According to LDA, a neutral Li interstitial (Li_{i}) in trigonal Ca3STe2 (P-3m1) (supercell size: 24 atoms) (remark: doubtful) has a net spin moment of the cell of 0.000 μB and a largest spin moment on one atom of 0.000 μB.

At the r2SCAN level, a Ga substitutional on Sn (GaSn) in tetragonal SnCs2Cl2At2 (I4/mmm) (site fraction 1/5) (remark: doubtful) shows a net spin moment of the cell of 0.500 μB and a largest spin moment on one atom of 0.144 μB.

At the optB88-vdW level, Pt substituting for B in zinc-blende BP (F-43m) (1 in 27) (remark: doubtful) shows a net spin moment of the cell of 0.000 μB and a largest spin moment on one atom of 0.000 μB.

At the PBEsol+D3(BJ) level, an In substitutional on Sn (InSn) in orthorhombic Sn2ZnNa2S6 (Fdd2) (site fraction 1/8) shows a net spin moment of the cell of 0.993 μB and a largest spin moment on one atom of 0.562 μB.

According to PBEsol, a vanadium substitutional on Al in rhombohedral perovskite AlBiO3 (25% V doping) has a net spin moment of the cell of 2 μB and a largest spin moment on one atom of 1.513 μB.

According to r2SCAN, Cu substituting for Ru in TiTa3RuCo7 (R3m) (1 in 4) (remark: doubtful) has a net spin moment of the cell of 41.01 μB.

According to r2SCAN, Zn substituting for Si in zinc-blende SiGe (F-43m) (1 in 27) (remark: doubtful: the moment doesn't fit the electron count, so bands are partly filled on this k-mesh) has a net spin moment of the cell of 0.750 μB and a largest spin moment on one atom of 0.056 μB.

At the SOGGA11 level, a W substitutional on vanadium (W_{V}) in orthorhombic V2CaO5 (Pmmn) (site fraction 1/8) (remark: doubtful) shows a net spin moment of the cell of 0.044 μB and a largest spin moment on one atom of 1.062 μB.

According to GAM, a vanadium substitutional on Si in orthorhombic SiS2 (site fraction 1/12) has a net spin moment of the cell of 0.999 μB and a largest spin moment on one atom of 1.152 μB.

At the optB88-vdW level, a C substitutional on P (CP) (site 1 of 2) in triclinic MgSb2P2O10 (P1) (site fraction 1/6) shows a net spin moment of the cell of 0.998 μB and a largest spin moment on one atom of 0.263 μB.

According to MS-B86bl, Ir substituting for Si in Si2CN4 (Aea2) (12.5% Ir) has a net spin moment of the cell of 1 μB and a largest spin moment on one atom of 0.492 μB.

According to TASK, a H substitutional on O (HO) (site 4 of 4) in andalusite (Al2SiO5) (site fraction 1/20) has a net spin moment of the cell of 0.997 μB and a largest spin moment on one atom of 0.123 μB.